DFT results

zinc blende indium monophosphide in F-43m, cubic, Nb atom occupying an In lattice site | r2SCAN+rVV10 | Bader charge of the Nb atom in charge state +2: 1.61 e | Bader charge of the Nb atom in charge state +1: 1.50 e | Bader charge of the Nb atom in charge state 0: 1.36 e